Formula & System & Functional & Remark & Result \\
\hline
pseudomorphic In$_{0.5}$Al$_{0.5}$As/In$_{0.5}$Ga$_{0.5}$As(001) & In atom (bonded to 4 As at 2.62 Å; 6.6 Å into the In0.5Al0.5As from the interface) in a stack & r2SCAN ΔSCF on HSE06 geometries & atoms' shifts narrowly missed their lab check; one small model of the interface; the alloy is an ordered stand-in; includes this model's interface dipole & core-level In 3d binding-energy shift (relative to the mean line inside the In0.5Ga0.5As) 0.09 eV \\
amorphous InGaZnO$_4$ cooled from the melt at 270 K/ps & In atom (with a share of the trapped electrons; neighbours O at 2.12, 2.13, 2.14 and 2.18 Å; nearest metal In at 3.08 Å; 1.67 Å from the defect) at an O vacancy (charge 0; the missing O was bonded to 2 In and 1 Ga; nearest metals In at 1.7 Å, In at 1.8 Å, Ga at 2.4 Å, Ga at 3.5 Å and In at 3.7 Å) & LAK ΔSCF on r2SCAN geometries & not checked against measurements; a learned potential made the glass; includes a lasting rearrangement of the glass & core-level In 3d binding-energy shift (relative to its element's mean in the defect-free film) -0.21 eV \\
In-Ga-Zn oxide (amorphous, 1:4:1 metal atomic ratio) & In atom (with a share of the trapped electrons; neighbours O at 2.10, 2.13 and 2.59 Å; nearest metal In at 2.88 Å; 2.77 Å from the defect) at interstitial H (charge -1; as a hydroxyl; nearest metals Ga at 2.6 Å, In at 2.7 Å, In at 2.8 Å, In at 2.9 Å and Zn at 2.9 Å) & LAK ΔSCF on r2SCAN geometries & not checked against measurements; a learned potential made the glass; metals trap two of the electrons, and in HSE06 such forms are almost never as stable as charge +1; includes a lasting rearrangement of the glass; without the cell's charged background, about 0.2 eV higher per unit of positive charge & core-level In 3d binding-energy shift (relative to its element's mean in the defect-free film) -0.29 eV \\
amorphous indium-gallium oxide (1:1 In:Ga) & In atom (with a share of the trapped electrons; neighbours O at 2.08, 2.10 and 2.10 Å; nearest metal In at 2.83 Å; 3.16 Å from the defect) at an O vacancy holding one H (charge -1; as H on metal; the missing O was bonded to 2 In and 1 Ga; nearest metals Ga at 1.7 Å, In at 2.3 Å, In at 2.4 Å, Ga at 3.1 Å and In at 3.2 Å) & LAK ΔSCF on r2SCAN geometries & not checked against measurements; a learned potential made the glass; metals trap two of the electrons, and in HSE06 such forms are almost never as stable as charge +1; without the cell's charged background, about 0.2 eV higher per unit of positive charge & core-level In 3d binding-energy shift (relative to its element's mean in the defect-free film) -0.35 eV \\
In-Ga-Zn oxide (amorphous, 3:2:1 metal atomic ratio) & In atom (neighbours O at 2.02, 2.16, 2.19, 2.21 and 2.25 Å; nearest metal Ga at 2.96 Å; 2.54 Å from the defect) at an O vacancy (charge +2; the missing O was bonded to 3 In and 1 Ga; nearest metals In at 2.1 Å, In at 2.5 Å, In at 2.5 Å, Ga at 2.8 Å and Ga at 3.7 Å) & HSE06 ΔSCF on r2SCAN geometries & not checked against measurements; a learned potential made the glass; without the cell's charged background, about 0.2 eV higher per unit of positive charge & core-level In 3d binding-energy shift (relative to its element's mean in the defect-free film) 0.17 eV \\
amorphous In-Ga-Zn oxide (In:Ga:Zn = 2:2:1) & In atom (neighbours O at 2.12, 2.16, 2.16 and 2.18 Å; H at 1.75 Å; nearest metal Ga at 3.24 Å; 1.75 Å from the defect) at interstitial H (charge -1; as H on metal; nearest metals In at 1.7 Å, Ga at 2.5 Å, Ga at 2.6 Å, Zn at 3.2 Å and Ga at 3.3 Å) & HSE06 ΔSCF on r2SCAN geometries & not checked against measurements; a learned potential made the glass; usually not the lowest form at this charge; includes a lasting rearrangement of the glass; without the cell's charged background, about 0.2 eV higher per unit of positive charge & core-level In 3d binding-energy shift (relative to its element's mean in the defect-free film) -0.37 eV \\
In-Ga-Zn oxide (amorphous, 5:1:3 metal atomic ratio) & In atom (neighbours O at 2.06, 2.09, 2.12, 2.19 and 2.32 Å; nearest metal In at 3.06 Å; 2.27 Å from the defect) at an O vacancy (charge +2; the missing O was bonded to 3 In; nearest metals In at 2.3 Å, In at 2.6 Å, In at 2.6 Å, Zn at 2.9 Å and In at 2.9 Å) & r2SCAN ΔSCF & not checked against measurements; a learned potential made the glass; without the cell's charged background, about 0.2 eV higher per unit of positive charge & core-level In 3d binding-energy shift (relative to its element's mean in the defect-free film) 0.15 eV \\
non-crystalline Al$_2$O$_3$ layer over a non-crystalline In$_3$GaZn$_2$O$_8$ underlayer & In atom (bonded to 5 O at 2.06 to 2.38 Å; 3.8 Å from the defect's centre; 5.0 Å into the amorphous In3GaZn2O8 from the interface) at an O vacancy with added 2 H (charge +4; 2.0 Å into the amorphous In3GaZn2O8 from the interface) in a stack & r2SCAN ΔSCF on HSE06 geometries & atoms' shifts narrowly missed their lab check; one small model of the interface; includes a wider rearrangement of the stack; the passivant doesn't stay bonded at the defect & core-level In 3d binding-energy shift (relative to the same atom without the defect) 1.33 eV \\
non-crystalline HfO$_2$ layer over a non-crystalline InGa$_3$Zn$_2$O$_8$ underlayer & In atom (bonded to 4 O at 2.09 to 2.36 Å and 1 In at 2.99 Å; 1.9 Å from the defect's centre; 3.5 Å into the amorphous InGa3Zn2O8 from the interface) at an O vacancy (charge 0; 4.1 Å into the amorphous InGa3Zn2O8 from the interface) in a stack & HSE06 ΔSCF & atoms' shifts narrowly missed their lab check; one small model of the interface; includes a wider rearrangement of the stack & core-level In 3d binding-energy shift (relative to the same atom without the defect) -0.38 eV \\
amorphous form of In$_2$O$_3$ & In atom (with a share of the trapped electrons; neighbours O at 2.08, 2.12, 2.31 and 2.39 Å; nearest metal In at 2.80 Å; 1.97 Å from the defect) at an O vacancy (charge 0; the missing O was bonded to 4 In; nearest metals In at 1.8 Å, In at 2.0 Å, In at 2.6 Å, In at 3.0 Å and In at 3.7 Å) & LAK ΔSCF on r2SCAN geometries & not checked against measurements; a learned potential made the glass; it may ionize in a larger cell & core-level In 3d binding-energy shift (relative to its element's mean in the defect-free film) -0.18 eV \\
amorphous In-Ga-Zn oxide (In:Ga:Zn = 1:3:6) & In atom (with a share of the trapped electrons; neighbours O at 2.09, 2.29, 2.37 and 2.52 Å; nearest metal Zn at 2.97 Å; 1.81 Å from the defect) at an O vacancy (charge 0; the missing O was bonded to 2 In, 1 Ga and 1 Zn; nearest metals Zn at 1.8 Å, In at 1.8 Å, Ga at 2.3 Å, In at 2.6 Å and Zn at 3.3 Å) & HSE06 ΔSCF on r2SCAN geometries & not checked against measurements; a learned potential made the glass; it may ionize in a larger cell & core-level In 3d binding-energy shift (relative to its element's mean in the defect-free film) -0.88 eV \\
In-Ga-Zn oxide (amorphous, 2:1:1 metal atomic ratio) & In atom (with a share of the trapped electrons; neighbours O at 2.11, 2.18, 2.26 and 2.40 Å; nearest metal In at 3.18 Å; 1.63 Å from the defect) at an O vacancy (charge 0; the missing O was bonded to 2 In and 1 Ga; nearest metals In at 1.6 Å, In at 1.8 Å, In at 2.7 Å, Ga at 2.8 Å and Ga at 3.4 Å) & LAK ΔSCF on r2SCAN geometries & not checked against measurements; a learned potential made the glass & core-level In 3d binding-energy shift (relative to its element's mean in the defect-free film) -0.26 eV \\
amorphous indium-zinc oxide (5:1 In:Zn) & In atom (neighbours O at 2.11, 2.14, 2.17, 2.17 and 2.30 Å; nearest metal Zn at 3.00 Å; 2.15 Å from the defect) at an O vacancy (charge +2; the missing O was bonded to 4 In; nearest metals In at 2.1 Å, In at 2.2 Å, In at 2.4 Å, In at 2.8 Å and In at 3.6 Å) & HSE06 ΔSCF on r2SCAN geometries & not checked against measurements; a learned potential made the glass; without the cell's charged background, about 0.2 eV higher per unit of positive charge & core-level In 3d binding-energy shift (relative to its element's mean in the defect-free film) 0.58 eV \\
amorphous In-Ga-Zn oxide (In:Ga:Zn = 1:1:4) & metal with a share of the trapped electrons at interstitial H (charge -1; with two electrons trapped on metals) & HSE06 ΔSCF on r2SCAN geometries & not checked against measurements; a learned potential made the glass; without the cell's charged background, about 0.2 eV higher per unit of positive charge; some sites may ionize in a larger cell; some sites aren't minima in HSE06; some sites include a lasting rearrangement of the glass; most sites are probably less stable than at charge +1 & core-level In 3d binding-energy shift (relative to its element's mean in the defect-free film, mean over 16 sites where that is In) -0.56 eV; core-level In 3d binding-energy shift (relative to its element's mean in the defect-free film, lowest of 16 sites where that is In) -0.96 eV; core-level In 3d binding-energy shift (relative to its element's mean in the defect-free film, highest of 16 sites where that is In) -0.17 eV; core-level In 3d binding-energy shift (relative to its element's mean in the defect-free film, mean over the 8 sites where it's bonded to 3 O) -0.51 eV; core-level In 3d binding-energy shift (relative to its element's mean in the defect-free film, mean over the 7 sites where it's bonded to 4 O) -0.60 eV \\
In-Ga-Zn oxide (amorphous, 10:1:1 metal atomic ratio) & In atom (neighbours O at 2.08, 2.09, 2.09, 2.16 and 2.23 Å; nearest metal In at 3.14 Å), undefected host, quenched structure no. 4 & r2SCAN ΔSCF & not checked against measurements; a learned potential made the glass & core-level In 3d binding-energy shift (relative to its element's mean in the defect-free film) -0.10 eV \\
In-Ga-Zn oxide (amorphous, 3:1:2 metal atomic ratio) & In atom (with a share of the trapped electrons; neighbours O at 2.05, 2.10 and 2.15 Å; nearest metal In at 2.81 Å; 3.07 Å from the defect) at interstitial H (charge -1; as a hydroxyl; nearest metals In at 2.6 Å, In at 2.6 Å, Ga at 2.7 Å, Zn at 2.8 Å and In at 3.1 Å) & LAK ΔSCF on r2SCAN geometries & not checked against measurements; a learned potential made the glass; it may ionize in a larger cell; metals trap two of the electrons, and in HSE06 such forms are almost never as stable as charge +1; without the cell's charged background, about 0.2 eV higher per unit of positive charge & core-level In 3d binding-energy shift (relative to its element's mean in the defect-free film) -0.61 eV \\
amorphous indium-zinc oxide (1:2 In:Zn) & In atom (neighbours O at 2.06, 2.11, 2.14, 2.17 and 2.20 Å; nearest metal Zn at 2.99 Å; 2.36 Å from the defect) at an O vacancy (charge +2; the missing O was bonded to 3 In and 2 Zn; nearest metals Zn at 2.2 Å, In at 2.4 Å, In at 2.4 Å, Zn at 2.4 Å and In at 2.6 Å) & HSE06 ΔSCF on r2SCAN geometries & not checked against measurements; a learned potential made the glass; without the cell's charged background, about 0.2 eV higher per unit of positive charge & core-level In 3d binding-energy shift (relative to its element's mean in the defect-free film) 0.23 eV \\
amorphous indium-zinc oxide (1:3 In:Zn) & In atom (neighbours O at 2.09, 2.12, 2.13, 2.14 and 2.15 Å; nearest metal Zn at 2.96 Å), undefected host, quenched structure no. 4 & LAK ΔSCF on r2SCAN geometries & not checked against measurements; a learned potential made the glass & core-level In 3d binding-energy shift (relative to its element's mean in the defect-free film) -0.29 eV \\
non-crystalline HfO$_2$ layer over a non-crystalline In$_2$O$_3$ underlayer & In atom (bonded to 5 O at 2.05 to 2.26 Å; 2.8 Å from the defect's centre; 2.4 Å into the amorphous In2O3 from the interface) at an O vacancy with added NH (charge +4; 1.3 Å into the amorphous In2O3 from the interface) in a stack & r2SCAN ΔSCF on HSE06 geometries & atoms' shifts narrowly missed their lab check; one small model of the interface; includes a wider rearrangement of the stack; atoms move off their sites; the passivant doesn't stay bonded at the defect & core-level In 3d binding-energy shift (relative to the same atom without the defect) 0.66 eV \\
In-Ga-Zn oxide (amorphous, 1:3:2 metal atomic ratio) & In atom (with a share of the trapped electrons; neighbours O at 2.08, 2.15, 2.24 and 2.64 Å; nearest metal Ga at 2.57 Å; 3.81 Å from the defect) at interstitial H (charge -1; as a hydroxyl; nearest metals Zn at 2.4 Å, Zn at 2.5 Å, Zn at 2.8 Å, In at 2.9 Å and Ga at 2.9 Å) & HSE06 ΔSCF on r2SCAN geometries & not checked against measurements; a learned potential made the glass; metals trap two of the electrons, and in HSE06 such forms are almost never as stable as charge +1; without the cell's charged background, about 0.2 eV higher per unit of positive charge & core-level In 3d binding-energy shift (relative to its element's mean in the defect-free film) -0.28 eV \\
In-Ga-Zn oxide (amorphous, 5:1:6 metal atomic ratio) & metal with a share of the trapped electrons at an O vacancy holding one H (charge -1; with two electrons trapped on metals) & LAK ΔSCF on r2SCAN geometries & not checked against measurements; a learned potential made the glass; without the cell's charged background, about 0.2 eV higher per unit of positive charge; most sites may ionize in a larger cell; some sites aren't minima in HSE06; some sites include a lasting rearrangement of the glass; most sites are probably less stable than at charge +1 & core-level In 3d binding-energy shift (relative to its element's mean in the defect-free film, mean over 14 sites where that is In) -0.36 eV; core-level In 3d binding-energy shift (relative to its element's mean in the defect-free film, lowest of 14 sites where that is In) -0.77 eV; core-level In 3d binding-energy shift (relative to its element's mean in the defect-free film, highest of 14 sites where that is In) -0.02 eV; core-level In 3d binding-energy shift (relative to its element's mean in the defect-free film, mean over the 4 sites where it's bonded to 3 O) -0.27 eV; core-level In 3d binding-energy shift (relative to its element's mean in the defect-free film, mean over the 4 sites where it's bonded to 3 O and 1 H) -0.39 eV; core-level In 3d binding-energy shift (relative to its element's mean in the defect-free film, mean over the 5 sites where it's bonded to 4 O) -0.37 eV \\
amorphous indium-gallium oxide (2:1 In:Ga) & In atom (neighbours O at 2.11, 2.17, 2.23, 2.26, 2.38 and 2.61 Å; H at 1.86 Å; nearest metal Ga at 3.00 Å; 1.86 Å from the defect) at an O vacancy holding one H (charge -1; as H on metal; the missing O was bonded to 2 In and 1 Ga; nearest metals In at 1.4 Å, In at 1.9 Å, Ga at 2.2 Å, In at 3.4 Å and In at 3.4 Å) & r2SCAN ΔSCF & not checked against measurements; a learned potential made the glass; metals trap two of the electrons, and in HSE06 such forms are almost never as stable as charge +1; without the cell's charged background, about 0.2 eV higher per unit of positive charge & core-level In 3d binding-energy shift (relative to its element's mean in the defect-free film) -0.42 eV \\
amorphous In-Ga-Zn oxide (In:Ga:Zn = 2:1:2) & In atom (with a share of the trapped electrons; neighbours O at 2.12, 2.17, 2.20 and 2.25 Å; nearest metal In at 2.87 Å; 2.12 Å from the defect) at an O vacancy holding one H (charge -1; as H on metal; the missing O was bonded to 3 In; nearest metals In at 2.1 Å, In at 2.1 Å, In at 2.2 Å, Ga at 3.3 Å and In at 3.3 Å) & r2SCAN ΔSCF & not checked against measurements; a learned potential made the glass; metals trap two of the electrons, and in HSE06 such forms are almost never as stable as charge +1; without the cell's charged background, about 0.2 eV higher per unit of positive charge & core-level In 3d binding-energy shift (relative to its element's mean in the defect-free film) -0.20 eV \\
non-crystalline HfO$_2$ layer over a non-crystalline InGaZnO$_4$ underlayer & In atom (bonded to 5 O at 2.06 to 2.24 Å; 2.6 Å from the defect's centre; 4.1 Å into the amorphous InGaZnO4 from the interface) at an O vacancy (charge +2; 6.5 Å into the amorphous InGaZnO4 from the interface) in a stack & HSE06 ΔSCF & atoms' shifts narrowly missed their lab check; one small model of the interface & core-level In 3d binding-energy shift (relative to the same atom without the defect) 0.80 eV \\